1. freestanding HfO2 membrane with (111) faces and 5 cation layers, derived from the monoclinic P21/c polymorph, NH3 adsorbed on both faces, 3 per 49 Å² on each: r2SCAN+rVV10 (remark: not checked against measurements) surface energy γ (mean of both faces, relative to the crystal and free NH3 at 0 K) 0.52 J/m2, relative energy ΔE taking the bulk m-phase (P21/c) and isolated NH3 at 0 K as zero 157.3 meV per cation, ΔE_ads per NH3 vs. the bare slab (exothermic if negative) -1.225 eV
2. a free-standing (111) film of 6 cation layers cut from monoclinic (P21/c) ZrO2, bare: r2SCAN on r2SCAN+rVV10 geometries (remark: not checked against measurements) surface energy γ (mean of both faces) 1.34 J/m2, energy with respect to the bulk monoclinic (P21/c) phase 344.7 meV per cation, vacuum-level difference ΔE_vac between the two sides (absolute value) 0.00 eV
3. isolated slab with 5 metal-atom layers built from bulk ferroelectric Pca21 Hf0.5Zr0.5O2 in the (111) orientation, spontaneous polarization along c, Hf/Zr/Hf/Zr plane sequence, 1 H2O/45 Å² adsorbed on each face, 1 H⁺/45 Å² shifted from the + face to the − face: LDA on r2SCAN+rVV10 geometries (remark: not checked against measurements) surface energy γ (mean of both faces, relative to the crystal and free H2O at 0 K) 0.82 J/m2, relative energy ΔE taking the bulk m-phase (P21/c) and isolated H2O at 0 K as zero 275.8 meV per cation, relative energy of the parent bulk polymorph, referenced to bulk monoclinic P21/c 43.3 meV per cation, H2O adsorption energy per cell relative to the bare film (negative = favorable) -4.360 eV
4. trimolybdenum silicide(210) (Pm-3n, no. 223), outer planes as cut: Mo/Mo4Si/Mo/Si at depths of 0.0/0.5/1.1/1.6 Å: r2SCAN+rVV10//rev-vdW-DF2 (remark: not checked against measurements) surface energy γ (at mid-range chemical potentials) 3.44 J/m2
5. RhSi (Pnma), (201) surface, outer planes as cut: RhSi/Rh/Si/Si at depths of 0.0/0.3/0.6/1.0 Å, axes: 5.6 × 3.1 × 6.4 Å: RPBE//rev-vdW-DF2 (remark: not checked against measurements) surface energy γ 2.01 J/m2
6. tantalum trialuminide(211) (I4/mmm, no. 139), outer planes as cut: Ta/Al/Al/Al at depths of 0.0/0.4/0.8/1.3 Å, axes: 3.8 × 3.8 × 8.6 Å: optB88-vdW//rev-vdW-DF2 (remark: not checked against measurements) surface energy γ (at mid-range chemical potentials) 2.58 J/m2
7. AlIr(111) (Pm-3m, no. 221), outer planes as cut: Al/Ir/Al/Ir at depths of 0.0/0.9/1.7/2.6 Å: RPBE//rev-vdW-DF2 (remark: not checked against measurements) surface energy γ (at mid-range chemical potentials) 1.70 J/m2
8. NiAl (Pm-3m), (6 -1 1) surface, unreconstructed, vicinal to Al-ended (100), third lowest-energy edge termination in PBEsol at midway chemical potentials, whose least coordinated atom is Al with 4 neighbours, with 1 more Al atom per period than the crystal and its terraces would have: r2SCAN+rVV10 on rescaled PBEsol geometries (remark: not checked against measurements; run without spin, though a magnetic state lies lower) surface energy γ (chemical potentials midway between the pure elements' limits) 2.72 J/m2
9. unsupported monoclinic θ-Al2O3(100) film (C2/m, 5 cation layers), clean slab, indexed to a 11.8 × 2.9 × 5.6 Å bulk cell: LDA on r2SCAN+rVV10 geometries (remark: not checked against measurements) surface energy γ (mean of both faces) 1.26 J/m2, energy relative to the bulk α (corundum, R-3c) phase 384.3 meV per cation, energy of the crystal that it was cut from relative to the bulk α (corundum, R-3c) phase 127.8 meV per cation, vacuum-level difference ΔE_vac between the two sides (absolute value) 2.47 eV
10. tantalum disilicide(10-11) (P6_422, no. 181), outer planes as cut: Ta/TaSi/Si/Si at depths of 0.0/0.6/1.1/1.7 Å: rev-vdW-DF2 (remark: not checked against measurements) surface energy γ (at mid-range chemical potentials) 3.08 J/m2, surface energy γ (Si-poor limit) 3.02 J/m2, surface energy γ (Si-rich limit) 3.14 J/m2
11. freestanding (110)-oriented film of rocksalt MgO (Fm-3m, 10 cation layers thick), both in-plane lattice parameters strained by +2%, bare faces: r2SCAN+rVV10 (remark: not checked against measurements) surface energy γ (mean of both faces, relative to the equally strained crystal) 2.63 J/m2, energy relative to the bulk rock salt (Fm-3m) phase without strain 442 meV per cation, energy of the equally strained crystal that it was cut from relative to the bulk rock salt (Fm-3m) phase without strain 18.4 meV per cation, vacuum-level difference ΔE_vac between the two sides (absolute value) 0.00 eV
12. freestanding rutile-type TiO2 (P42/mnm) nanosheet with (110) faces and a thickness of 2 cation layers, nothing adsorbed on either face: LDA on r2SCAN+rVV10 geometries (remark: not checked against measurements) surface energy γ (mean of both faces) 0.66 J/m2, vacuum-level difference ΔE_vac between the two sides (absolute value) 0.00 eV
13. (0001)-cut slab of B4 (wurtzite, P63mc) ZnO with 4 cationic layers and vacuum on both sides, cell: 2×2, cell area: 36 Å², adsorbates per cell: 2 × (F⁻ on positive face + H⁺ on negative face): one-shot HSE06 on r2SCAN+rVV10 orbitals and geometries (remark: not checked against measurements) surface energy γ (mean of both faces, relative to the crystal and free HF at 0 K) 0.27 J/m2, excess energy over bulk wurtzite (space group P63mc) and isolated HF at 0 K 75.7 meV per cation
14. molybdenum disilicide(530), C11b structure, unreconstructed, vicinal to (110): DFT (PBEsol) (remark: not checked against measurements) surface energy γ 2.65 J/m2
15. a free-standing (110) film of 2 cation layers cut from rutile (P42/mnm) GeO2, bare: r2SCAN on r2SCAN+rVV10 geometries (remark: not checked against measurements) surface energy γ (mean of both faces) 0.96 J/m2, energy above the bulk P42/mnm rutile phase 535.6 meV per cation, vacuum-level difference ΔE_vac between the two sides (absolute value) 0.00 eV
16. Al3Ni2(0001) (P-3m1, no. 164), outer planes as cut: Al/Ni/Al/Ni at depths of 0.0/1.0/1.7/2.4 Å, axes: 4.0 × 4.0 × 4.9 Å: optB88-vdW//rev-vdW-DF2 (remark: not checked against measurements) surface energy γ 1.75 J/m2
17. NiSi (Pnma), (011) surface, outer planes as cut: Ni2/Ni2/Si2/Si2 at depths of 0.0/0.4/1.1/2.1 Å, axes: 5.2 × 3.4 × 5.6 Å: rev-vdW-DF2 (remark: not checked against measurements) surface energy γ (at mid-range chemical potentials) 2.84 J/m2, surface energy γ (Si-poor limit) 2.67 J/m2, surface energy γ (Si-rich limit) 3.02 J/m2
18. HfSi (Pnma), (111) surface, outer planes as cut: Si/Si/Hf/Si at depths of 0.0/0.4/1.0/1.2 Å, axes: 6.9 × 3.8 × 5.2 Å: r2SCAN+rVV10//rev-vdW-DF2 (remark: not checked against measurements) surface energy γ (at mid-range chemical potentials) 2.09 J/m2
19. Co (P63/mmc), (11-24) surface, unreconstructed, vicinal to (0001): RPBE on rescaled PBEsol geometries (remark: not checked against measurements) surface energy γ 2.31 J/m2 [lab value: Co (phase not stated): mean surface energy = 2.282 J/m² (high temperature, printed temperature unit doubtful)]
20. AlCu(201) (C2/m, no. 12), outer planes as cut: AlCu/Al/Al/Al2Cu at depths of 0.0/0.1/0.8/1.6 Å, axes: 12.1 × 4.1 × 6.9 Å: rev-vdW-DF2 (remark: not checked against measurements) surface energy γ (at mid-range chemical potentials) 1.71 J/m2, surface energy γ (Al-poor limit) 1.76 J/m2, surface energy γ (Al-rich limit) 1.66 J/m2
21. free-standing α-PbO2-type (Pbcn) SnO2(001) slab with 5 cation layers, clean slab, indexed to a 4.7 × 5.7 × 5.2 Å bulk cell: r2SCAN+rVV10 (remark: not checked against measurements) surface energy γ (mean of both faces) 1.90 J/m2, energy above the bulk P42/mnm rutile phase 683.1 meV per cation, bulk energy difference ΔE (parent crystal minus P42/mnm rutile) 41.3 meV per cation, vacuum-level difference ΔE_vac between the two sides (absolute value) 0.00 eV
22. AlPd(201) (P2_13, no. 198), outer planes as cut: Al/Al/Al/Pd at depths of 0.0/0.4/0.7/0.9 Å: optB88-vdW//rev-vdW-DF2 (remark: not checked against measurements) surface energy γ (at mid-range chemical potentials) 1.66 J/m2
23. a free-standing (110) film of 3 cation layers cut from cubic (fluorite, Fm-3m) CeO2, bare: r2SCAN on r2SCAN+rVV10 geometries (remark: not checked against measurements) surface energy γ (mean of both faces) 1.29 J/m2, energy relative to the bulk cubic (fluorite, Fm-3m) phase 1120.2 meV per cation, vacuum-level difference ΔE_vac between the two sides (absolute value) 0.00 eV
24. (11-20)-cut slab of B4 (wurtzite, P63mc) GaN with 7 cationic layers and vacuum on both sides, nothing adsorbed on either face: PBEsol on r2SCAN+rVV10 geometries (remark: not checked against measurements) surface energy γ (mean of both faces) 1.86 J/m2, energy above the bulk wurtzite phase (P63mc) 475.9 meV per cation, vacuum-level difference ΔE_vac between the two sides (absolute value) 0.00 eV